Calculated properties

LDA gives Ir3In2Al in P4/mmm (+2.4% biaxial strain in the (001) plane) a density of states within about 0.2 eV of the Fermi level of 0.330 states/eV per atom. WC gives AgGeP₂ in I4̄2d a density of states within about 0.2 eV of the Fermi level of 0.520 states/eV per atom. r²SCAN+D3(BJ) predicts that Bi2Te3-type indium(III) telluride ([112̄0] axis strained uniaxially by +3%) has a density of states within about 0.2 eV of the Fermi level of 0.231 states/eV per atom, an energy relative to the unstrained cell of 4.937 meV/atom and a uniaxial stress, positive in tension of 1.632 GPa. HSE03+SOC predicts that MoB3 in C2/m has a density of states within about 0.2 eV of the Fermi level of 0.263 states/eV per atom. HSE06 predicts that Sr₂CrWO₆ double perovskite in I4/m has a density of states within about 0.2 eV of the Fermi level of 0.100 states/eV per atom, a spin polarisation near the Fermi level of -100 % and a largest spin moment on one atom of 2.477 μB. SOGGA predicts that VZr₂ in P6/mmm has a density of states within about 0.2 eV of the Fermi level of 0.879 states/eV per atom, a mean Fermi velocity of 3.285 10⁵ m/s, a spin polarisation near the Fermi level of 23.66 %, a shear modulus (Hill average) of 43.93 GPa, a Young's modulus (Hill average) of 116.5 GPa and an elastic constant C11 of 197.0 GPa. HISS gives TiCoPtCu in F4̄3m a density of states within about 0.2 eV of the Fermi level of 0.128 states/eV per atom. r2SCAN predicts that HfCoGe2 in P4/nmm (+4.5% biaxial strain in the (110) plane, other dimensions held) has a density of states within about 0.2 eV of the Fermi level of 0.474 states/eV per atom, an energy relative to the unstrained cell of 60.78 meV/atom and a mean in-plane stress, positive in tension of 12.40 GPa. HSE06 predicts that YRuZn2 in I4/mmm has a density of states within about 0.2 eV of the Fermi level of 0.282 states/eV per atom and a mean Fermi velocity of 7.821 10⁵ m/s. HSE06 gives TiNiCuAl in F4̄3m a density of states within about 0.2 eV of the Fermi level of 0.324 states/eV per atom, a mean Fermi velocity of 4.343 10⁵ m/s, a shear modulus (Hill average) of 71.59 GPa, a Young's modulus (Hill average) of 186.9 GPa, an elastic constant C11 of 211.8 GPa and an elastic constant C12 of 134.5 GPa. r²SCAN-L predicts that rock-salt zirconium nitride ((111) in-plane biaxial strain of -0.8%) has a density of states within about 0.2 eV of the Fermi level of 0.338 states/eV per atom, a mean Fermi velocity of 9.899 10⁵ m/s, an energy relative to the unstrained cell of 2.037 meV/atom and a mean in-plane stress, positive in tension of -3.377 GPa. mBEEF predicts that ZnLaPt₂Al₂ in P3̄m1 (with the lattice vectors of MgLaPt₂Al₂) has a density of states within about 0.2 eV of the Fermi level of 0.426 states/eV per atom. HSE12+SOC predicts that Mo₅NbRh₂ in P4̄m2 has a density of states within about 0.2 eV of the Fermi level of 0.817 states/eV per atom. HSE12 gives α-TiCr₂ (strained +2.25% in shear between [001] and [110]) a density of states within about 0.2 eV of the Fermi level of 0.288 states/eV per atom, an energy relative to the unstrained cell of 2.032 meV/atom and a shear stress of 2.294 GPa. PBEsol predicts that HfCuSn in P6₃mc has a density of states within about 0.2 eV of the Fermi level of 0.382 states/eV per atom. HSE06 predicts that Ti3Al2 in R-3m (remark: doubtful) has a density of states within about 0.2 eV of the Fermi level of 0.309 states/eV per atom, a spin polarisation near the Fermi level of -25.98 % and a largest spin moment on one atom of 0.886 μB.